Computed values

gas-phase reaction GeBr4 + HF → GeFBr3 + HBr by CCSD(T)//PBE0-D3(BJ) (remark: not checked against measurements; the barrier from the reactants' complex may be much higher) → one-step enthalpic barrier at 298 K, measured from the isolated reactants 131.9 kJ/mol
protolytic elimination of H2 from SiHCl3 + CH3OH to form SiCl3OCH3 in the gas phase by PBE0-D3(BJ)//ωB97X-D3(BJ) (remark: the same calculation in ωB97M-V missed its lab check on activation energies) → activation enthalpy ΔH‡ at 298 K for the singlet pathway from isolated reactants 107.1 kJ/mol
gas-phase oxidative addition MoCp(CO)(NO) + NH3 → MoH(NH2)Cp(CO)(NO) by PW6B95-D3(BJ)//ωB97X-D3(BJ) (ωB97X-V for some structures) (remark: the same calculation in ωB97M-V missed its lab check on activation energies) → activation enthalpy ΔH‡ at 298 K for the singlet pathway from isolated reactants 11.6 kJ/mol
gas-phase abstraction Ru(EtCp)(dmpd) + H → Ru(cyclo[C(CH2CH2)CHCHCHCH])(dmpd) + H2, dmpd: 2,4-dimethylpentadienyl by PBE0-D3(BJ)//ωB97X-D3(BJ) (remark: the same calculation in ωB97M-V missed its lab check on activation energies; the saddle lies below the separated products) → Δ‡H at 298 K (doublet PES, referenced to separated reactants) 24.7 kJ/mol
the gas-phase silylation Al(CH3CH(CH3)O)(CH3)2 + Si2H6 → Al(SiH3)(CH3)2 + SiH3OCH(CH3)2 by r²SCAN-D4//ωB97X-D3(BJ) (remark: not checked against measurements; the saddle lies below the separated products) → activation enthalpy ΔH‡ at 298 K for the singlet pathway from isolated reactants 32.2 kJ/mol
protolytic elimination of HCl from WCl6 + HI to form WCl5I in the gas phase by PBE0-D3(BJ)//ωB97X-D3(BJ) (remark: the same calculation in ωB97M-V missed its lab check on activation energies) → activation enthalpy ΔH‡ at 298 K for the singlet pathway from isolated reactants 115.5 kJ/mol
abstraction reaction SiF4 + CH3 → SiF3 + CH3F in the gas phase by ωB97M-V//ωB97X-D3(BJ) (remark: this method missed its lab check on activation energies) → Δ‡H at 298 K (doublet PES, referenced to separated reactants) 272.6 kJ/mol
gas-phase reaction Si(OEt)4 → SiH(OEt)3 + MeCHO by ωB97M(2)//PBE0-D3(BJ) (remark: not checked against measurements) → enthalpy of activation at 298 K (one step) 304.6 kJ/mol
gas-phase reaction Mg(OMe)2 + H2O → Mg(OH)(OMe) + MeOH by PBE0-D3(BJ) (remark: not checked against measurements; the saddle lies below the separated products; the reactants first form a complex; the barrier from the reactants' complex may be much higher) → one-step enthalpic barrier at 298 K, measured from the isolated reactants -87.7 kJ/mol, entropy of the transition state relative to the separated reactants at 298 K and 1 bar, single step -132 J/(mol K)
the gas-phase reaction ReO3(OiPr) → ReO3H + Me2CO by PBE0-D3(BJ) (remark: not checked against measurements) → enthalpy of activation at 298 K (one step) 205.9 kJ/mol, ΔS‡ (298 K, 1 bar), one step -12 J/(mol K)
gas-phase reaction Al(N(CH3)2)2(hfac) → Al(CH3NCH2)(hfac) + HN(CH3)2, hfac: hexafluoroacetylacetonate by CCSD(T)//PBE0-D3(BJ) (remark: the same calculation in ωB97M-V missed its lab check on main-group barriers; the saddle lies below the separated products) → activation enthalpy at 298 K (one step) 234.4 kJ/mol
the gas-phase reaction Ir(MeCp)(CO)2 + H2 → IrH(CO)2 + MeCpH by r²SCAN-D4//PBE0-D3(BJ) (remark: not checked against measurements; the saddle lies below the separated products; oxidative addition wasn't searched) → one-step enthalpic barrier at 298 K, measured from the isolated reactants 137.2 kJ/mol
gas-phase protolysis Rh(acac)(cod) + HCl → Rh(cod)Cl + Hacac, Hacac: acetylacetone (enol), acac: acetylacetonate, cod: 1,5-cyclooctadiene by PW6B95-D3(BJ)//ωB97X-D3(BJ) (remark: the same calculation in ωB97M-V missed its lab check on activation energies; the saddle lies below the separated products) → activation enthalpy ΔH‡ at 298 K for the singlet pathway from isolated reactants 21.6 kJ/mol
oxidative addition RhCl(CO)(g) + N2H4(g) → Rh(NH2)2Cl(CO)(g) by PBE0-D3(BJ)//ωB97X-D3(BJ) (remark: the same calculation in ωB97M-V missed its lab check on activation energies; spin-contaminated; a far lower saddle may exist) → activation enthalpy ΔH‡ at 298 K for the singlet pathway from isolated reactants 66.0 kJ/mol
gas-phase reaction CoF2 + SiH4 → CoHF + SiH3F by ωB97M-V//PBE0-D3(BJ) (remark: not checked against measurements; oxidative addition wasn't searched) → one-step enthalpic barrier at 298 K, measured from the isolated reactants 18.9 kJ/mol, Δ‡G (one step, 298 K, 1 bar, from separated reactants) 53 kJ/mol, Δ‡G (one step, 500 K, 1 bar, from separated reactants) 77 kJ/mol, Δ‡G (one step, 700 K, 1 bar, from separated reactants) 102 kJ/mol
the gas-phase reaction SnBr4 + NH3 → SnBr3(NH2) + HBr by ωB97M-V//PBE0-D3(BJ) (remark: not checked against measurements; the saddle lies below the separated products; the barrier from the reactants' complex may be much higher) → one-step enthalpic barrier at 298 K, measured from the isolated reactants 73.7 kJ/mol, Δ‡G (one step, 298 K, 1 bar, from separated reactants) 112 kJ/mol, Δ‡G (one step, 500 K, 1 bar, from separated reactants) 140 kJ/mol, Δ‡G (one step, 700 K, 1 bar, from separated reactants) 167 kJ/mol